Q: What does LDA give for ordered Sc0.5In0.5N (R-3m)?
A: The directionally averaged hole effective mass (harmonic mean) is 0.407 mₑ.

Q: What does LDA give for CsAuICl (Cm)?
A: The directionally averaged hole effective mass (harmonic mean) is 1.526 mₑ.

Task: estimate the r²SCAN result for Bi2InTe3SeCl (Cm) (remark: doubtful).
Answer: directionally averaged hole effective mass (harmonic mean) 0.432 mₑ

Task: estimate the PBEsol result for ordered Mg0.5Cd0.5O (R3m) (remark: doubtful).
Answer: directionally averaged hole effective mass (harmonic mean) 0.579 mₑ

Q: What does PBEsol give for TiSn3C4 (R3m)?
A: The directionally averaged hole effective mass (harmonic mean) is 0.466 mₑ, the polycrystalline shear modulus in the Voigt-Reuss-Hill approximation is 71.10 GPa, the isotropic Young's modulus in the Voigt–Reuss–Hill (VRH) scheme is 183.1 GPa, the second-order elastic constant C11 is 272.0 GPa and the second-order elastic constant C12 is 97.59 GPa.

Task: estimate the AM05 result for SrCaBi2O6 (R3).
Answer: directionally averaged hole effective mass (harmonic mean) 2.556 mₑ

Q: What does r2SCAN+rVV10 give for Pb2TeI2 (R-3m)?
A: The directionally averaged hole effective mass (harmonic mean) is 0.425 mₑ.

Task: estimate the r²SCAN result for Al6PAs5 (P3m1).
Answer: directionally averaged hole effective mass (harmonic mean) 0.353 mₑ